First-principles data

Ag<sub>5</sub>Al<sub>4</sub> in #71 / PBEsol / atomic volume: 16 Å³/atom
Nb<sub>5</sub>Cr<sub>2</sub> in #166 / PET-OMat-S (machine-learned potential) (remark: without LO-TO splitting) / maximum zone-center phonon frequency (no LO-TO splitting): 235 cm-1
Cr<sub>3</sub>Co in #63 / PBEsol (remark: doubtful) / atomic volume: 11 Å³/atom
TiNi<sub>4</sub>Au in #216, at 10 GPa / OFR2 / atomic volume: 12 Å³/atom
CoNiGe2Si2 in R3m, +2% biaxial strain in the (0001) plane / PET-OMat-S (machine-learned potential) / E<sub>strain</sub>: 5.571 meV/atom / average of the two in-plane principal stresses (tension taken as positive): 3.319 GPa
WTaSe<sub>4</sub> in #35 / rev-vdW-DF2 / formation energy: -0.7 eV per atom
Ag<sub>2</sub>SbAsSe<sub>4</sub> in #74 / r2SCAN / N(E) within ~0.4 eV of E<sub>F</sub>: 0.142 states/eV per atom
AlGeS<sub>3</sub> in #162 / HSE06+D3(BJ) / formation energy: -0.8 eV per atom
Co2InAg3Au4 in Amm2 / r2SCAN (remark: not the ground state) / theoretical electronic band gap: 0.0 eV
Fe<sub>4</sub>Pt<sub>3</sub>Ni in #47 / PBEsol / N(E) within ~0.2 eV of E<sub>F</sub>: 0.686 states/eV per atom / spin polarisation of the electronic states near the Fermi level: -30.14 % / G<sub>H</sub>: 105.1 GPa / isotropic Young's modulus in the Voigt–Reuss–Hill (VRH) scheme: 273.0 GPa / maximum spin magnetic moment on a single atom: 2.882 Bohr magnetons / ν (Hill average): 0.299
C<sub>10</sub>H<sub>10</sub>Cl<sub>2</sub>CdN<sub>6</sub>O<sub>2</sub> in #2 / GW (G0W0@r2SCAN) / theoretical electronic band gap: 5.3 eV
GeBi2Se2Te2 in R-3m, at 6 GPa / r2SCAN / relative volume change: -10.62 %
ZrFeCo4 in F-43m, -1.2% biaxial strain in the (001) plane / r2SCAN / magnetic moment per atom: 1.4 μB per atom
Lu2Cu2SrPbS6 in Amm2, +1.5% uniaxial strain along [100] / HSE06 / theoretical min. direct gap: 2.686 eV / reciprocal of the direction-averaged inverse hole effective mass: 1.364 m0 / E<sub>strain</sub>: 1.436 meV/atom / uniaxial stress (tension positive): 1.421 GPa
Mg<sub>4</sub>AuCu<sub>2</sub>Al in #12 / PBEsol / shortest Au nearest-neighbour distance: 2.704 Å / maximum first-shell Au–neighbour separation r<sub>max</sub>: 2.780 Å
FeNiCu<sub>2</sub> in #119, on the lattice of FePtCu2 / r2SCAN / magnetic moment per atom: 1.0 μB per atom
SnGe<sub>5</sub>Se<sub>5</sub>Te in #10 / MACE-MPA-0 (machine-learned potential) / min. optical phonon freq. at Γ (imag. as negative): -72.90 cm-1
Ta5W2 in C2/m, -1.5% biaxial strain in the (001) plane / PBEsol / atomic volume: 17 Å³/atom
RbNbCl6 in C2/m / r2SCAN / formation energy: -1.7 eV per atom
Zr3IrCoNiAl3 in P-6 / SevenNet-0 (machine-learned potential) / min. optical phonon freq. at Γ (imag. as negative): 70.66 cm-1
LaPd<sub>2</sub>GeSb in #129 / MACE-MPA-0 (machine-learned potential) / formation energy: -0.9 eV per atom
Au3Mg4 in I4/mmm / HSE06 / atomic volume: 19 Å³/atom
HfV<sub>3</sub>C<sub>3</sub>Si in #160 / r2SCAN+SOC (remark: doubtful: it includes the strain energy of another functional's geometry) / formation energy: -0.6 eV per atom
Rb<sub>3</sub>ReO<sub>4</sub> in #44, on the lattice of Cs3ReO4 / HSE06 (remark: doubtful) / reciprocal of the direction-averaged inverse hole effective mass: 3.923 m0
SrCrO<sub>2</sub> in #123, -1% biaxial strain in the (100) plane / vdW-DF2 / magnetic moment per atom: 0.0 μB per atom
SnSi<sub>2</sub>O<sub>6</sub> in #21, C222 order with 67% unlike pairs / SevenNet-0 (machine-learned potential) / atomic volume: 17 Å³/atom
Cd<sub>2</sub>GeSe<sub>4</sub> in #39 / r2SCAN / atomic volume: 27 Å³/atom
rhombohedral perovskite LaCuO<sub>3</sub> / r2SCAN / lattice constant a: 5.493 Å / cell length c: 13.17 Å / D<sub>calc</sub>: 7.250 g/cm3 / avg. NN distance r<sub>NN</sub>: 2.053 Å / shortest La nearest-neighbour distance: 2.472 Å / maximum first-shell La–neighbour separation r<sub>max</sub>: 2.722 Å [observed: a = 5.499, c = 13.217 Å (trigonal)]
AlBNP in #156 / r2SCAN+rVV10 / atomic volume: 11 Å³/atom
Ta<sub>2</sub>Nb<sub>2</sub>VN<sub>5</sub> in #187, -1.5% biaxial strain in the (0001) plane / PET-OMAD-S (machine-learned potential) / E<sub>strain</sub>: 9.918 meV/atom / average of the two in-plane principal stresses (tension taken as positive): -10.66 GPa
Sc<sub>3</sub>As<sub>2</sub>Se in #194 / PET-OMat-S (machine-learned potential) / G<sub>H</sub>: 51.24 GPa / isotropic Young's modulus in the Voigt–Reuss–Hill (VRH) scheme: 126.6 GPa / elastic constant C<sub>11</sub>: 138.5 GPa / elastic constant C<sub>12</sub>: 46.75 GPa / elastic constant C<sub>13</sub>: 52.21 GPa / elastic constant C<sub>33</sub>: 139.2 GPa
chalcopyrite zinc tin arsenide, +2.4% uniaxial strain along [110] / PET-OMAD-S (machine-learned potential) / E<sub>strain</sub>: 3.233 meV/atom / uniaxial stress (tension positive): 1.738 GPa